DFT results

Within r²SCAN+rVV10, the reaction [C4H9S]* + Ru(EtCp)2 → EtCp* + [C4H9S]Ru(EtCp) (Ru(EtCp)2 = bis(ethylcyclopentadienyl)ruthenium) at a full inhibitor layer of butanethiol (bound by BuSH → C4H9S* + ½ H2; 5.7 per nm²), less one molecule per cell, on clean Ru(0001) (in-plane cell area 1.57 nm²) (remark: not checked against measurements; an inhibitor lifts off the surface, over an unknown barrier; includes a rearrangement of the surface; its electronic state is in doubt; the top may be a constrained point on the way into the layer) is found to have a transition-state energy (relative to the separated reactants) of 2.70 eV.
One impact of a neutral 15 eV Ar atom on Si(100)-(2×1), with one Br on each dimer atom (incident along the normal, aimed at a point 0.1 Å from the middle of the widest gap between the top atoms, on a line that passes 1.90 Å from Si 1.2 Å below the top and 0.15 Å from Si 2.5 Å below the top, slab at 0 K) was studied in PBEsol on r²SCAN geometries (remark: not checked against measurements; a longer run might end differently; one trajectory, not a mean; too near zero to tell its sign), where its lasting energy change (of the relaxed slab holding the Ar and whatever left it, at rest, over the untouched slab and the free projectile) equals -0.05 eV.
An ordered monolayer of the thiol C12H23F3S (R-SH → RS* + ½ H2, R = 12,12,12-trifluorododecyl) on clean Cu(100) (4.51 molecules/nm², 2 per cell) was studied in rev-vdW-DF2 (remark: this kind of calculation missed its lab check; without the metal adatoms that real thiolates bind; such changes were mostly too negative), where its change in work function on coating equals 0.24 eV.
The etch step (*O)2SiF2 + CHF3(g) → (*O)SiF3 + *OCHF2 (CHF3 breaking the Si-O back bond) on α-quartz SiO<sub>2</sub>(0001) at a coverage of 9.7 F nm⁻² (A<sub>cell</sub> = 1.44 nm²) was studied in r²SCAN+rVV10, where its length of the new Si-F bond in the product equals 1.56 Å and its length of the new O-C bond in the product equals 1.37 Å.
Within HSE06 on r²SCAN geometries, a Ga atom (neighbours O at 1.80, 1.86 and 1.87 Å; H at 1.60 Å; nearest metal In at 2.95 Å; 1.6 Å from the defect) at interstitial H (charge -1; as H on metal; nearest metals Ga at 1.6 Å, Zn at 1.8 Å, Zn at 2.9 Å, Zn at 3.2 Å and Zn at 3.3 Å) in amorphous InGaZnO<sub>4</sub> (remark: such values missed their lab check; a learned potential made the glass; the structure isn't a minimum in HSE06; usually not the lowest form at this charge) is found to have a quadrupole coupling C_Q of ⁷¹Ga of 12.4 MHz and a field-gradient asymmetry η of 0.10.
An O atom (bonded to 2 Ga and 1 Zn; 3.60 Å from the defect) at an O vacancy (charge 0; the missing O was bonded to 1 In and 1 Ga; nearest metals Ga at 1.6 Å, In at 1.7 Å, Ga at 2.8 Å, Zn at 3.0 Å and Ga at 3.7 Å) in amorphous In-Ga-Zn oxide (In:Ga:Zn = 1:4:1) was studied in r²SCAN (remark: such values missed their lab check; a learned potential made the glass), where its quadrupole coupling C_Q of ¹⁷O equals -3.75 MHz and its field-gradient asymmetry η equals 0.86.
Within HSE06 on r²SCAN geometries, an O atom (bonded to 2 In and 1 Zn; to 2 In and 2 Zn without the defect; 3.64 Å from the defect) at an O vacancy (charge +2; the missing O was bonded to 2 Ga and 1 Zn; nearest metals Ga at 1.7 Å, Zn at 1.9 Å, Ga at 1.9 Å, Zn at 3.3 Å and In at 3.3 Å) in amorphous In-Ga-Zn oxide (In:Ga:Zn = 1:1:2) (remark: such values missed their lab check; a learned potential made the glass; the structure isn't a minimum in HSE06; includes a lasting rearrangement of the glass) is found to have a quadrupole coupling C_Q of ¹⁷O of 4.09 MHz.
the reaction MoF6(g) + 7 SiH2I2(g) → MoSi2(s) + 3/2 SiF4(g) + 7/2 SiI4(g) + 7 H2(g) was studied in ωB97M(2) with measured sublimation enthalpies and rev-vdW-DF2's formation energy of the solid (remark: the same calculation in ωB97M-V missed its lab check), where its reaction enthalpy at 298 K equals -9.94 eV.
Within optB88-vdW//r²SCAN+rVV10, the reaction MoCl5 → MoCl4* + Cl* at a full inhibitor layer of ethanol (bound by EtOH + OH* → C2H5O* + H2O; 5.9 per nm²), less one molecule per cell, on a-HfO<sub>2</sub> with an OH site density of 6.7 sites/nm² (in-plane cell area 1.19 nm²) (remark: not checked against measurements; one patch of a glass that a learned potential made) is found to have a transition-state energy (relative to the separated reactants) of 0.88 eV and a shift of the transition-state energy by the inhibitor (inhibited less uninhibited surface, each at its best site) of 3.25 eV.
F<sub>2</sub> adsorbed on the β-Si<sub>3</sub>N<sub>4</sub>(0001) surface bearing 6.0 F and 6.0 NH groups per nm² (coverage 0.67 per nm², reacted: split into F (on N) and F (on Si), 1 F-F bond opened) was studied in RPBE-D3//r²SCAN+rVV10 (remark: not checked against measurements; other products may be lower), where its reactive adsorption energy from the gas (negative if exothermic) equals -1.82 eV.
Within PBEsol (partly with r²SCAN force constants) + T-matrix and Boltzmann transport, Cu on the Ga site (CuGa) in GaAs (gallium monoarsenide) (-2 charge state, excluding phonon scattering by free carriers) (remark: the same calculation in r2SCAN missed its lab check on dopants that give free carriers; the defect's scattering is probably a little low; the change in the bonds probably reaches beyond the atoms calculated) is found to have a threshold defect concentration (lowering the lattice thermal conductivity at 300 K by 10%) of 5.4e+19 cm⁻³.
Br<sub>2</sub> adsorbate on non-crystalline Al<sub>2</sub>O<sub>3</sub> with an areal density of 7.2 OH groups per nm² (0.90 intact molecules per nm²) was studied in r²SCAN+rVV10 (remark: one small patch, and a learned potential made the glass; the surface is metastable, as it has a lower form; a bond of the surface opens), where its shortest bond from adsorbate Br to surface O equals 2.28 Å, its shortest hydrogen bond (O-H···Br, from the surface's H to the acceptor) equals 2.42 Å and its largest change in Br-Br bond length on adsorption equals 0.141 Å.